First-principles data

compound & symmetry & system & method & remark & result \\
\hline
ZrSnSe4 & Imma & - & PBE & - & energy of formation -0.78 eV/atom \\
antifluorite Rb$_{2}$S & - & -2% biaxial strain in the (001) plane & PBE & - & energy relative to the unstrained cell 4.715 meV/atom; mean in-plane stress, positive in tension -0.692 GPa \\
Co$_{2}$Bi$_{2}$Cr$_{2}$O$_{9}$ & P2$_{1}$/c & - & PBE+U & - & lattice constant a 6.115 Å; lattice constant b 8.583 Å; lattice constant c 8.087 Å; β of the conventional cell 90.40 ° \\
ordered Mg$_{0.75}$Zn$_{0.25}$O & C2/m & +1.5% biaxial strain in the (001) plane, other dimensions held & rigid-ion Morse (force field) & - & lowest optical phonon at the zone centre (negative if imaginary) 152.2 cm⁻¹ \\
LaIrGe$_{3}$ & I4mm & -1% biaxial strain in the (001) plane & r²SCAN & - & strain normal to the (001) plane 0.836 % \\
WMoS$_{2}$Se$_{2}$ & P3m1 & +1.5% biaxial strain in the (0001) plane & PBE+D3(BJ) & - & strain normal to the (0001) plane -0.534 % \\
Sc$_{2}$GaN$_{3}$ & P$\bar{3}$m1 & on the lattice of Sc2AlN3 & MACE-MPA-0 (machine-learned potential) & - & bulk modulus 238 GPa \\
Mn$_{2}$Cu$_{3}$Ni$_{3}$ & P$\bar{4}$m2 & - & MACE-MPA-0 (machine-learned potential) & without LO-TO splitting & top optical phonon 251 cm-1 \\